- bare TiN(100), reaction SiMe2(tBu)(NMe2) → C8H20NSi* + H* (by C-H scission, on the surface's metal atoms; SiMe2(tBu)(NMe2) = (tert-butyl)(dimethylamino)dimethylsilane), 1.16 nm² cell: r²SCAN+rVV10 Bader charge of the reacting Ti atom at the transition state 1.83 e, Bader charge of the reacting C atom at the transition state 0.07 e, Bader charge of the reacting H atom at the transition state -0.23 e